DFT results

| compound | space group | method | result |
|---|---|---|---|
| Ag2MnI4 | No. 121 | PBEsol+DMFT at 600 K, paramagnetic | largest instantaneous local moment along one axis by DMFT 4.87 μB; paramagnet's largest lasting local moment along one axis by DMFT 4.9 μB; gap of the paramagnet by DMFT 2.9 eV |
| CsGaF3 | No. 225 | r2SCAN+rVV10 | formation energy -2.8 eV per atom |
| GeVO4 | No. 109 | r²SCAN | volume 10 Å³ per atom |
| TlMoCl6 | No. 148 | r2SCAN+U+rVV10 | density 4.44 g/cm³ |
| YRh2Pb | No. 225 | r²SCAN | net magnetic moment 0.2 μB per atom |
| MoNiP8 | No. 163 | GGA-PBE | bulk modulus 139 GPa |
| RbTaS3 | No. 36 | r2SCAN+rVV10 | net magnetic moment 0.0 μB per atom |
| LiTiVO4 | No. 74 | r2SCAN+U | net magnetic moment 0.0 μB per atom |